With PBE, we obtain for a sheet of Ni1 O1 (+2% equibiaxial in-plane strain) a WF of 4.98 eV.